DFT results

strontium copper oxychloride [I4/mmm, no. 139], tellurium at the chlorine position (Te$_{Cl}$), 1/10 substitution; DFT-HSE06; substitutional energy: 3.8 eV